Computed values

Within DFT (r2SCAN), YCs3F7 (Cm) is found to have a Cs 5p orbital occupancy per atom of 5.9, an occupied Cs 5p band centre relative to the VBM of -4.70 eV, an Y 4d orbital occupancy per atom of 1.0, an occupied Y 4d band centre relative to the VBM of -1.45 eV, a F 2p orbital occupancy per atom of 5.6 and an occupied F 2p band centre relative to the VBM of -1.04 eV.
Within r2SCAN+rVV10, Bi2PtRhBa (P21/m) is found to have a Bi 6s orbital occupancy per atom of 1.8, a band center ε_6s − E_F of occupied Bi states of -11.36 eV, a Bi 6p orbital occupancy per atom of 3.5 and a band center ε_6p − E_F of occupied Bi states of -3.38 eV.
Within r2SCAN+rVV10, TlK4Br5 (I4/m) is found to have a K 3p orbital occupancy per atom of 6.0, an occupied K 3p band centre relative to the VBM of -12.45 eV, a Tl 6s orbital occupancy per atom of 1.9, an occupied Tl 6s band centre relative to the VBM of -3.51 eV, a Tl 6p orbital occupancy per atom of 0.9 and a Br 4p orbital occupancy per atom of 5.7.
Within DFT (r2SCAN), GaCaSr2 (P4/mmm) is found to have a Ga 4s orbital occupancy per atom of 1.7, a band center ε_4s − E_F of occupied Ga states of -5.71 eV, a Ga 4p orbital occupancy per atom of 3.0 and a band center ε_4p − E_F of occupied Ga states of -1.12 eV.
NdCe2Rb3S6 (C2/m) was studied in r2SCAN+rVV10, where its S 3p orbital occupancy per atom equals 4.9 and its occupied S 3p band centre relative to the VBM equals -3.06 eV.
Within r2SCAN+rVV10, SnAgAsTe3 (P21/m) is found to have an Ag 4d orbital occupancy per atom of 9.9, an occupied Ag 4d band centre relative to the VBM of -4.39 eV, a Sn 5s orbital occupancy per atom of 1.9, an occupied Sn 5s band centre relative to the VBM of -6.17 eV, a Sn 5p orbital occupancy per atom of 2.0 and an occupied Sn 5p band centre relative to the VBM of -3.54 eV.
Within DFT (r2SCAN), CuRhNiBa (R3m) is found to have a Cu 3d orbital occupancy per atom of 9.7 and a band center ε_3d − E_F of occupied Cu states of -2.94 eV.
Within DFT (r2SCAN), Ba4Ga(CN2)N3 (P21/c) is found to have a Ba 5p orbital occupancy per atom of 5.9, an occupied Ba 5p band centre relative to the VBM of -12.65 eV, a Ga 4s orbital occupancy per atom of 0.9, an occupied Ga 4s band centre relative to the VBM of -7.47 eV, a Ga 4p orbital occupancy per atom of 1.3 and an occupied Ga 4p band centre relative to the VBM of -2.92 eV.
Within DFT (r2SCAN), Zn4Rh3MgSr2 (P-4m2) is found to have a Rh 4d orbital occupancy per atom of 9.0, a band center ε_4d − E_F of occupied Rh states of -1.82 eV, a Zn 3d orbital occupancy per atom of 10 and a band center ε_3d − E_F of occupied Zn states of -7.15 eV.
GaRh2La (Pmmn) was studied in DFT (r2SCAN), where its La 5d orbital occupancy per atom equals 2.0, its band center ε_5d − E_F of occupied La states equals -2.34 eV, its La 4f orbital occupancy per atom equals 0.2, its band center ε_4f − E_F of occupied La states equals -1.68 eV, its Rh 4d orbital occupancy per atom equals 8.4 and its band center ε_4d − E_F of occupied Rh states equals -2.24 eV.
Within r2SCAN+rVV10, NiK2Te2 (Immm) is found to have a K 3p orbital occupancy per atom of 6.0, an occupied K 3p band centre relative to the VBM of -14.59 eV, a Ni 3d orbital occupancy per atom of 9.0, an occupied Ni 3d band centre relative to the VBM of -1.09 eV, a Te 5s orbital occupancy per atom of 1.8 and an occupied Te 5s band centre relative to the VBM of -10.87 eV.
Within DFT (r2SCAN), Al2La3Ge2 (C2/m) is found to have a Ge 4s orbital occupancy per atom of 1.3, a band center ε_4s − E_F of occupied Ge states of -8.10 eV, a Ge 4p orbital occupancy per atom of 2.9 and a band center ε_4p − E_F of occupied Ge states of -1.79 eV.
Within DFT (r2SCAN), AlGa2V3 (Cmmm) is found to have an Al 3p orbital occupancy per atom of 2.3 and a band center ε_3p − E_F of occupied Al states of -4.00 eV.
PuULiSe4 (Imma) was studied in r2SCAN+rVV10, where its U 6d orbital occupancy per atom equals 2.3, its U 5f orbital occupancy per atom equals 2.9, its band center ε_5f − E_F of occupied U states equals -1.22 eV, its Pu 6d orbital occupancy per atom equals 2.0, its Pu 5f orbital occupancy per atom equals 5.3 and its band center ε_5f − E_F of occupied Pu states equals -1.16 eV.
ordered Ba0.5Sr0.5AgIn (P-3m1) was studied in DFT (r2SCAN), where its Ba 5p orbital occupancy per atom equals 6.0, its band center ε_5p − E_F of occupied Ba states equals -13.96 eV, its Ag 4d orbital occupancy per atom equals 9.8, its band center ε_4d − E_F of occupied Ag states equals -4.74 eV, its In 5s orbital occupancy per atom equals 1.6 and its band center ε_5s − E_F of occupied In states equals -5.33 eV.
Within DFT (r2SCAN), PdIrRhTa (Pmmm) is found to have a Pd 4d orbital occupancy per atom of 9.1 and a band center ε_4d − E_F of occupied Pd states of -4.04 eV.
Within DFT (r2SCAN), MnRh5Ga4 (P4/mmm) is found to have a Ga 4p orbital occupancy per atom of 2.1 and a band center ε_4p − E_F of occupied Ga states of -4.71 eV.
Th2Se5 (Pbcn) was studied in DFT (r2SCAN), where its Th 6d orbital occupancy per atom equals 2.3, its Th 5f orbital occupancy per atom equals 0.6, its occupied Th 5f band centre relative to the VBM equals -2.03 eV, its Se 4p orbital occupancy per atom equals 4.4 and its occupied Se 4p band centre relative to the VBM equals -3.00 eV.
ordered AgGa0.5Al0.5 (C2/c) was studied in DFT (r2SCAN), where its Al 3p orbital occupancy per atom equals 2.3 and its band center ε_3p − E_F of occupied Al states equals -4.22 eV.
Within r2SCAN+rVV10, Bi2PdRhSr2 (Ibam) is found to have a Rh 4d orbital occupancy per atom of 8.6, a band center ε_4d − E_F of occupied Rh states of -2.13 eV, a Pd 4d orbital occupancy per atom of 9.5, a band center ε_4d − E_F of occupied Pd states of -2.81 eV, a Bi 6s orbital occupancy per atom of 1.7 and a band center ε_6s − E_F of occupied Bi states of -11.23 eV.
Within DFT (r2SCAN), Ce3Li5S8 (R-3m) is found to have a Ce 5d orbital occupancy per atom of 2.1, a Ce 4f orbital occupancy per atom of 1.0, a band center ε_4f − E_F of occupied Ce states of -1.26 eV, a S 3p orbital occupancy per atom of 4.8 and a band center ε_3p − E_F of occupied S states of -2.47 eV.
Zr2Mo4C3As3 (C2/c) was studied in DFT (r2SCAN), where its Zr 4d orbital occupancy per atom equals 3.0, its Mo 4d orbital occupancy per atom equals 5.1, its band center ε_4d − E_F of occupied Mo states equals -3.50 eV, its C 2p orbital occupancy per atom equals 3.2, its band center ε_2p − E_F of occupied C states equals -4.74 eV and its As 4s orbital occupancy per atom equals 1.5.
antiperovskite SnSc3C was studied in DFT (r2SCAN), where its Sc 3d orbital occupancy per atom equals 1.8, its band center ε_3d − E_F of occupied Sc states equals -2.48 eV, its Sn 5s orbital occupancy per atom equals 1.4, its band center ε_5s − E_F of occupied Sn states equals -8.17 eV, its Sn 5p orbital occupancy per atom equals 3.4 and its band center ε_5p − E_F of occupied Sn states equals -2.81 eV.
Within DFT (r2SCAN), AuCaSi2 (P21/m) is found to have an Au 5d orbital occupancy per atom of 9.6, a band center ε_5d − E_F of occupied Au states of -5.79 eV, a Si 3p orbital occupancy per atom of 3.3 and a band center ε_3p − E_F of occupied Si states of -3.90 eV.
Within DFT (r2SCAN), SnIr5Sc2 (Pbam) is found to have a Sc 3d orbital occupancy per atom of 1.9, a band center ε_3d − E_F of occupied Sc states of -2.71 eV, an Ir 5d orbital occupancy per atom of 8.0, a band center ε_5d − E_F of occupied Ir states of -2.75 eV, a Sn 5s orbital occupancy per atom of 1.3 and a band center ε_5s − E_F of occupied Sn states of -8.64 eV.
Zn4RhNiLa2 (Amm2) was studied in DFT (r2SCAN), where its Rh 4d orbital occupancy per atom equals 8.6, its band center ε_4d − E_F of occupied Rh states equals -2.46 eV, its Zn 3d orbital occupancy per atom equals 9.9 and its band center ε_3d − E_F of occupied Zn states equals -7.24 eV.
Within DFT (r2SCAN), ThCrSe3 (Pnma) is found to have a Cr 3d orbital occupancy per atom of 4.8, an occupied Cr 3d band centre relative to the VBM of -2.11 eV, a Th 6d orbital occupancy per atom of 2.3, a Th 5f orbital occupancy per atom of 0.6, an occupied Th 5f band centre relative to the VBM of -2.62 eV and a Se 4p orbital occupancy per atom of 4.6.
Within DFT (r2SCAN), ZnPt6Mg5 (Cmmm) is found to have a Pt 5d orbital occupancy per atom of 9.4, a band center ε_5d − E_F of occupied Pt states of -3.29 eV, a Zn 3d orbital occupancy per atom of 10 and a band center ε_3d − E_F of occupied Zn states of -7.32 eV.
PaCu4Si3 (P4/mmm) was studied in DFT (r2SCAN), where its Pa 6d orbital occupancy per atom equals 3.4, its band center ε_6d − E_F of occupied Pa states equals -3.45 eV, its Pa 5f orbital occupancy per atom equals 1.7, its band center ε_5f − E_F of occupied Pa states equals -1.18 eV, its Cu 3d orbital occupancy per atom equals 9.7 and its band center ε_3d − E_F of occupied Cu states equals -3.75 eV.
AlTh3C3 (P4/mmm) was studied in DFT (r2SCAN), where its Th 6d orbital occupancy per atom equals 2.4, its Th 5f orbital occupancy per atom equals 0.5, its band center ε_5f − E_F of occupied Th states equals -1.78 eV, its Al 3p orbital occupancy per atom equals 1.8, its C 2p orbital occupancy per atom equals 3.2 and its band center ε_2p − E_F of occupied C states equals -2.10 eV.
Within DFT (r2SCAN), GaZnNiLi (F-43m) is found to have a Ni 3d orbital occupancy per atom of 9.0, a band center ε_3d − E_F of occupied Ni states of -1.88 eV, a Zn 3d orbital occupancy per atom of 10, a band center ε_3d − E_F of occupied Zn states of -7.48 eV, a Ga 4s orbital occupancy per atom of 1.4 and a band center ε_4s − E_F of occupied Ga states of -6.92 eV.
Within DFT (r2SCAN), Re2RuBa4O12 (R-3m) is found to have a Ba 5p orbital occupancy per atom of 5.9, an occupied Ba 5p band centre relative to the VBM of -12.40 eV, a Ru 4d orbital occupancy per atom of 6.4, an occupied Ru 4d band centre relative to the VBM of -2.27 eV, a Re 5d orbital occupancy per atom of 3.9 and an occupied Re 5d band centre relative to the VBM of -6.59 eV.